Task: estimate the optB86b-vdW on r²SCAN geometries result for a Rh interstitial (Rh_i) in MoN (molybdenum mononitride) [Pnma] (remark: not checked against measurements; the perfect host can distort, which makes this less sure).
Answer: solution energy (against bulk Rh) 7.19 eV

Q: What does RPBE on r²SCAN geometries give for interstitial Sn in amorphous Ru80P20 (largest interstitial voids as initial sites, relaxed, arithmetic mean over sites) (remark: not checked against measurements; a learned potential made the glass)?
A: The solution energy (against bulk Sn) is 0.84 eV and the solution energy at the easiest hop's saddle (against bulk Sn) is 2.53 eV.

Q: What does DFT (r2SCAN) give for a Sn interstitial (Sn_i) in AlTa2C [P63/mmc] (remark: not checked against measurements; it pushes an atom of Al off its site)?
A: The solution energy (against bulk Sn) is 2.86 eV.

Q: What does DFT (r2SCAN) give for an extra Sn atom in amorphous Ta2O5 (charge +4, Fermi level at mid-gap, mean over cells' lowest sites) (remark: not checked against measurements; a learned potential made the glass)?
A: The solution energy (against bulk Sn) is -0.74 eV and the solution energy (against a free Sn atom) is -3.86 eV.

Q: What does RPBE on r²SCAN geometries give for Y on Al's site in PtAl2 [Fm-3m] (remark: not checked against measurements; may not be converged with the cell's size)?
A: The solution energy (against bulk Y and bulk Al) is 0.49 eV.

Task: estimate the DFT (r2SCAN) result for a Hf-for-Ir substitution (HfIr) in AlIr [Pm-3m] (remark: not checked against measurements; the ideal crystal is unstable in this method; may not be converged with the cell's size).
Answer: solution energy (against bulk Hf and bulk Ir) 3.08 eV

Q: What does PBEsol on rescaled r²SCAN geometries give for hydrogen trapped by the niobium vacancy in NbSi2 (niobium disilicide) [P6222] (H coordinated by 2 Si and 1 Nb, vacancy formation energy included, H referenced to H2 gas and removed Nb to elemental Nb) (remark: not checked against measurements)?
A: The solution energy (without zero-point energy) is 3.98 eV and the solution energy (with zero-point energy from r2SCAN) is 4.03 eV.

Q: What does PBEsol on r²SCAN geometries give for Hf on W's site in W2C [P-31m] (rich limits set by the pure elements or spontaneous vacancies, ignoring other compounds) (remark: not checked against measurements)?
A: The solution energy (W-rich, Hf from bulk Hf) is -1.39 eV and the solution energy (C-rich, Hf from bulk Hf) is -1.49 eV.

Q: What does PBEsol on r²SCAN geometries give for a substitutional Rh dopant (RhHf) in Hf (hafnium) [P63/mmc] (remark: not checked against measurements)?
A: The solution energy (against bulk Rh) is -0.48 eV.

Q: What does RPBE on rescaled r²SCAN geometries give for fluorine trapped by the tantalum vacancy in TaTiN2 [I41/amd] (neighbours of F: 6 N, 2 Ta, 1 Ti, one host Ti hopped from its site into a site of Ta, vacancy creation counted, F from F2 gas, removed Ta to the pure element) (remark: not checked against measurements; the real crystal is probably full of vacancies, unlike this ideal one)?
A: The solution energy (without zero-point energy) is -0.07 eV and the solution energy (with zero-point energy from r2SCAN) is -0.02 eV.

Task: estimate the optB86b-vdW on r²SCAN geometries result for a Cu-for-Al substitution (CuAl) in AlOs [Pm-3m] (Δμ_i ≤ 0 and vacancy E_f ≥ 0 as the only bounds on the rich limits, no limits from other compounds) (remark: not checked against measurements).
Answer: solution energy (Os-rich, Cu from bulk Cu) 1.28 eV and solution energy (Al-rich, Cu from bulk Cu) 2.02 eV

Q: What does PBEsol on r²SCAN geometries give for interstitial Rh in amorphous Si2N2O (in charge state -1, E_F = (E_VBM + E_CBM)/2, averaged over the most favourable site per cell) (remark: not checked against measurements; a learned potential made the glass)?
A: The solution energy (against bulk Rh) is 1.85 eV and the solution energy (against a free Rh atom) is -4.82 eV.

Task: estimate the PBEsol on r²SCAN geometries result for Zn on N's site in Nb2N [P-31m] (the lowest of the inequivalent sites) (remark: not checked against measurements).
Answer: solution energy (against bulk Zn and N2) 6.63 eV

Q: What does DFT (r2SCAN) give for a Bi-for-N substitution (BiN) in Ta4N5 [I4/m] (energetically preferred site among the inequivalent ones) (remark: not checked against measurements)?
A: The solution energy (against bulk Bi and N2) is 9.29 eV.

Q: What does r²SCAN+rVV10 on rescaled r²SCAN geometries give for argon trapped by the aluminum vacancy in AlMo3 [Pm-3n] (Ar coordination: 12 Mo, includes vacancy creation, reference states: gaseous Ar, pure element for removed Al) (remark: not checked against measurements)?
A: The solution energy (without zero-point energy) is 10.15 eV and the solution energy (with zero-point energy from r2SCAN) is 10.17 eV.

Task: estimate the DFT (r2SCAN) result for oxygen trapped by the nitrogen vacancy in V2N (divanadium nitride) [P-31m] (lowest-energy N site, O coordinated by 6 V, vacancy formation energy included, O referenced to O2 gas and N to the pure element) (remark: not checked against measurements).
Answer: solution energy (without zero-point energy) -0.82 eV and solution energy (with zero-point energy) -0.78 eV